DFT results

With a search for other structures (r²SCAN, from learned potentials' guesses), we obtain for Ga2Ge2S5 [Pna21] an energy difference E(lowest other structure found) − E(crystal) of 9 meV per atom.